DFT results

Calculations on ZnGaAlS2O2 [C2] with MS-PBEl yield a calculated Eg of 1.84 eV.

Calculations on K2MgCl2I2 [I4/mmm] with PBE0-1/3 yield a calculated Eg of 6.06 eV.

Calculations on Zr4Si3Ge5 [Cm] with hybrid DFT (HSE06) yield a calculated Eg of 0.00 eV.

Calculations on WMo3SSe7 [P3m1] (at 3 GPa) with HSE06+D3(BJ) yield a calculated Eg of 0.83 eV.

Calculations on NbTa7 [P4/mmm] with HISS yield a calculated Eg of 0.00 eV.

Calculations on Li4IrCu [I422] with rev-vdW-DF2 yield a calculated Eg of 0.00 eV.

With SCAN+rVV10, we obtain for TiTaN [P4/mmm] a calculated Eg of 0.00 eV.

With hybrid DFT (HSE06), we obtain for Li2ReBr4Cl2 [P-1] (remark: not the ground state) a calculated Eg of 2.51 eV.

With hybrid DFT (HSE06), we obtain for NaSbSe2 [R-3m] ((11-20)-plane biaxial strain: +1.5%) a calculated Eg of 1.09 eV. Experiment gives unstrained NaSbSe2 (Fm-3m) a band gap of 1.3 eV (298 K, approximate).

Calculations on Ga2AlBSb4 [P-42m] with DFT (r2SCAN) yield a calculated Eg of 0.19 eV.

With BEEF-vdW, we obtain for RuNbCN [Amm2] a calculated Eg of 0.00 eV.

Calculations on ZrAgZn4 [F-43m] with vdW-DF3-opt2 yield a calculated Eg of 0.00 eV.